At the the study of adsorption in HSE06+D4 (starting from r²SCAN's structures) level, a (110)-oriented surface of GeTa [P2₁3] shows an energy of adsorption of hydrogen from D4-corrected HSE06 of -1.07 eV, an energy of adsorption of chlorine from D4-corrected HSE06 of -2.31 eV and an E_ads(H) − E_ads(Cl) (HSE06+D4) of 1.24 eV.
According to the study of adsorption in HSE06+D4 (starting from r²SCAN's structures), a (110)-oriented surface of Al₂CTa₃ [P4₁32] has an energy of adsorption of hydrogen from D4-corrected HSE06 of -1.42 eV, an energy of adsorption of nitrogen from D4-corrected HSE06 of -2.10 eV and an E_ads(H) − E_ads(N) (HSE06+D4) of 0.68 eV.